Computed values

| Formula | Space group | Case | Theory | ΔV/V [%] |
|---|---|---|---|---|
| Ni2Pd4Cu3Sn3 | P3m1, no. 156 | under an applied pressure of 4 GPa | r2SCAN | -2.390 |